Calculated properties

When the (11-20) surface plane of Al2Si2Sr (P-3m1) (t_film = 4.2 Å) is calculated with PBE+D4, the E_vac − E_CBM is 3.37 eV.
When the (0001) surface plane of α-quartz silicon(IV) oxide (P3221) (t_film = 5.5 Å) is calculated with PW91, the E_vac − E_CBM is 4.77 eV. When SiO2 (amorphous) is measured, the electron affinity is 0.9 eV (298 K).
We ran DFT (LDA) on a two-dimensional structure of ZrS2 (zirconium disulphide) (P-3m1) (2 ML) and found that its E_vac − E_CBM is 5.61 eV.
When the (010) surface of Pb3Sn2S5 (C2/m) (8.8 Å film) is calculated with DFT (LDA), the E_vac − E_CBM is 3.80 eV.
When the (001) surface plane of TiO2 (titanium(IV) oxide) (Pnma) (t_film = 13.5 Å) is calculated with LDA+U, the E_vac − E_CBM is 3.81 eV. In the lab, TiO2 (phase not stated) shows an electron affinity of 4.1 eV (from conduction band minimum versus vacuum).
We ran DFT-PBE on the (010) surface plane of BaSSe (Cc) (t_film = 4.9 Å) and found that its E_vac − E_CBM is 3.60 eV.
When the (010) surface plane of Li2HfO3 (lithium metahafnate) (C2/c) (t_film = 13.4 Å) is calculated with DFT-PBE, the E_vac − E_CBM is 2.30 eV.
We ran PBE+U on Co substituting for Cr in a sheet of Cr2F3Cl3 (25% Co) (remark: doubtful) and found that its E_vac − E_CBM is 6.81 eV.
We ran DFT-PBEsol on the (11-20) surface plane of Ba2ClP (R-3m) (t_film = 9.2 Å) and found that its E_vac − E_CBM is 1.86 eV.
When a (111)-oriented slab of CaF2 (calcium difluoride) (thickness ≈ 9 Å) is calculated with DFT (LDA), the E_vac − E_CBM is 1.48 eV.
We ran DFT-PBE on the (010) surface plane of ordered CdS0.25Se0.75 (Cm) (t_film = 10.8 Å) and found that its E_vac − E_CBM is 4.41 eV.
We ran PBE+D3(BJ) on a two-dimensional structure of BrMoP (R3m) (1L) (remark: doubtful) and found that its E_vac − E_CBM is 3.14 eV.
We ran r2SCAN+rVV10 on the (010) surface plane of AsB2N (C2/m) (t_film = 5.2 Å) and found that its E_vac − E_CBM is 5.09 eV.
We ran HSE06@PBE on the (10-10) surface plane of wurtzite cadmium(II) telluride (P63mc) (t_film = 8.1 Å) and found that its E_vac − E_CBM is 3.77 eV. In experiments on CdTe (cubic, F-43m), the electron affinity is 4.28 eV.
We ran DFT-PBE on the (100) surface plane of O5TiW (Pmn21) (t_film = 5.7 Å) and found that its E_vac − E_CBM is 5.17 eV.
When the (11-20) surface of SnSi2CGe2 (P3m1) (7.6 Å film) is calculated with DFT-PBEsol, the E_vac − E_CBM is 4.61 eV.
We ran DFT-PBE on the (100) surface plane of GeSc2SeTe3 (Imm2) (t_film = 14.3 Å) and found that its E_vac − E_CBM is 4.25 eV.
We ran PBE+D3 on the (100) surface plane of alpha-anhydrous cadmium sulfate (t_film = 9.8 Å) and found that its E_vac − E_CBM is 4.63 eV.
When a two-dimensional structure of PPbTe3 is calculated with DFT-r2SCAN, the E_vac − E_CBM is 4.04 eV.
We ran DFT-r2SCAN on the (11-20) surface plane of ordered Hg0.25Mg0.75S0.5Se0.5 (P3m1) (t_film = 10.4 Å) and found that its E_vac − E_CBM is 3.95 eV.
When the (11-20) surface plane of AlGa2P3 (P3m1) (t_film = 5.8 Å) is calculated with DFT-PBEsol, the E_vac − E_CBM is 5.15 eV.
We ran DFT-PBE on the (11-20) surface plane of CGa2O (R3m) (t_film = 8.2 Å) and found that its E_vac − E_CBM is 4.90 eV.
We ran rev-vdW-DF2 on the (100) surface plane of As2In3P (I-4m2) (t_film = 6.4 Å) and found that its E_vac − E_CBM is 4.53 eV.
When the (110) surface plane of KNaSe (F-43m) (t_film = 12.9 Å) is calculated with DFT-PBEsol, the E_vac − E_CBM is 2.17 eV.